First-principles data

At the PET-OMAD-S (machine-learned potential) level, tantalum niobium nitride (TaNbN2) (space group No. 187) shows a C44 of 184.1 GPa, a polycrystalline Poisson's ratio ν (Hill average) of 0.238, a polycrystalline P-wave velocity of 6.927 km s⁻¹, a polycrystalline shear wave velocity of 4.060 km s⁻¹ and a Debye temperature (elastic) of 609.1 K.